Task: estimate the r2SCAN result for Sn at the Ga position (Sn_Ga) in Co2Ga2Ge [P-3m1] (substitution level 1/12).
Answer: density of electronic states g(E) within roughly 0.4 eV on either side of the Fermi level 0.589 states/eV per atom

Q: What does r²SCAN+rVV10 give for Ag at the Pt position (Ag_Pt) in MgPt2In [P4/mmm] (substitution level 1/16)?
A: The density of electronic states g(E) within roughly 0.4 eV on either side of the Fermi level is 0.312 states/eV per atom.

Task: estimate the TASK result for L12 VRh3.
Answer: density of electronic states g(E) within roughly 0.4 eV on either side of the Fermi level 0.664 states/eV per atom

Q: What does r²SCAN+SOC give for a neutral W vacancy in WAl5 [P-1] (36-atom cell)?
A: The density of electronic states g(E) within roughly 0.4 eV on either side of the Fermi level is 0.280 states/eV per atom.

Q: What does optPBE-vdW give for Mg3Y3RhAgCu [P3]?
A: The density of electronic states g(E) within roughly 0.4 eV on either side of the Fermi level is 0.772 states/eV per atom.

Task: estimate the HSE06 result for Bi at the Sn position (Bi_Sn) (site 3 of 3) in Sn5Se7 [C2/m] (6.67% Bi doping).
Answer: density of electronic states g(E) within roughly 0.4 eV on either side of the Fermi level 0.210 states/eV per atom

Task: estimate the HSE12s result for Ir at the Co position (Ir_Co) (10-fold site) in Co2Ni2GeSi3 [Pm] (substitution level 1/8).
Answer: density of electronic states g(E) within roughly 0.4 eV on either side of the Fermi level 0.172 states/eV per atom

Task: estimate the SOGGA result for a neutral Pt vacancy defect (Vac_Pt) (next to 2 Fe, 7 Ni and 3 Pt) in Fe2Pt5Ni5 [C2/m] (36-atom host supercell).
Answer: density of electronic states g(E) within roughly 0.4 eV on either side of the Fermi level 1.221 states/eV per atom, spin polarization around the Fermi energy -37.99 %, total spin magnetic moment of the cell 32.92 μ_B and largest local magnetic moment (spin contribution) 3.049 μ_B

Task: estimate the rev-vdW-DF2 result for CuSnO2 [P4mm].
Answer: density of electronic states g(E) within roughly 0.4 eV on either side of the Fermi level 0.519 states/eV per atom

Q: What does HSEsol give for Sb substituting for Cr in V2CrMn [P4/mmm] (1 in 8)?
A: The density of electronic states g(E) within roughly 0.4 eV on either side of the Fermi level is 0.427 states/eV per atom.

Q: What does r²SCAN+SOC give for Au at the Pt position (Au_Pt) (site 2 of 2) in RhPt4Pd7 [P-3m1] (8.33% Au doping)?
A: The density of electronic states g(E) within roughly 0.4 eV on either side of the Fermi level is 1.521 states/eV per atom.

Q: What does HSE06 give for Ga at the Si position (Ga_Si) (site 4 of 4) in WSi4C5 [R3m] (substitution level 1/16) (remark: doubtful: the cells may differ in a second way, such as a distortion that only some of them made, so their differences needn't come from the stated change)?
A: The density of electronic states g(E) within roughly 0.4 eV on either side of the Fermi level is 0.139 states/eV per atom.

Task: estimate the v2-sregTM result for ZrCo3B2 [R-3m].
Answer: density of electronic states g(E) within roughly 0.4 eV on either side of the Fermi level 0.543 states/eV per atom

Task: estimate the HSE06 result for neutral Ni on the Y site (Ni_Y) in MgCu4Sn-type MgYNi4 (24-atom host supercell).
Answer: density of electronic states g(E) within roughly 0.4 eV on either side of the Fermi level 0.678 states/eV per atom

Q: What does PBEsol give for a neutral O vacancy (5-fold site) in Ca2IrO4 [Cmmm] (28-atom cell)?
A: The density of electronic states g(E) within roughly 0.4 eV on either side of the Fermi level is 0.475 states/eV per atom.

Task: estimate the r²SCAN+D3(BJ)+SOC result for Sb at the Te position (Sb_Te) (site 3 of 8) in HfZr2PtTe8 [P3m1] (substitution level 1/32).
Answer: density of electronic states g(E) within roughly 0.4 eV on either side of the Fermi level 0.243 states/eV per atom

Task: estimate the HSE06 result for Ta3Nb3In2 [I4mm].
Answer: density of electronic states g(E) within roughly 0.4 eV on either side of the Fermi level 0.437 states/eV per atom and ΔE_mix vs. P4/mmm Ta3In and P4/mmm Nb3In -5.328 meV per atom

Task: estimate the r2SCAN result for Co at the Al position (Co_Al) in B2 PdAl [Pm-3m] (substitution level 1/16).
Answer: density of electronic states g(E) within roughly 0.4 eV on either side of the Fermi level 0.320 states/eV per atom, spin polarization around the Fermi energy -3.17 % and largest local magnetic moment (spin contribution) 2.094 μ_B

Task: estimate the r2SCAN result for HfNb2TiO8 [Pm].
Answer: density of electronic states g(E) within roughly 0.4 eV on either side of the Fermi level 0.231 states/eV per atom

Task: estimate the OFR2 result for a neutral Ba vacancy defect (Vac_Ba) in BaPd2Au4 [I4/mmm] (28-atom host supercell) (remark: doubtful).
Answer: density of electronic states g(E) within roughly 0.4 eV on either side of the Fermi level 0.497 states/eV per atom

Q: What does PBEsol give for Hf at the Nb position (Hf_Nb) (site 4 of 4) in Ta3Nb4N7 [Amm2] (25% Hf doping)?
A: The density of electronic states g(E) within roughly 0.4 eV on either side of the Fermi level is 0.251 states/eV per atom.

Q: What does r²SCAN+rVV10 give for neutral Ni on the Si site (Ni_Si) in Ni9ZnSi2 [P4/mmm] (48-atom host supercell)?
A: The density of electronic states g(E) within roughly 0.4 eV on either side of the Fermi level is 0.699 states/eV per atom, the spin polarization around the Fermi energy is -49.74 %, the total spin magnetic moment of the cell is 12.06 μ_B and the largest local magnetic moment (spin contribution) is 0.953 μ_B.

Task: estimate the TPSS result for Sr4CaCdAl14 [I-42m].
Answer: density of electronic states g(E) within roughly 0.4 eV on either side of the Fermi level 0.352 states/eV per atom

Task: estimate the HSEsol result for a neutral Pd vacancy (4-fold site) in Y2Pd3RhGe4 [P-4m2] (40-atom cell).
Answer: density of electronic states g(E) within roughly 0.4 eV on either side of the Fermi level 0.397 states/eV per atom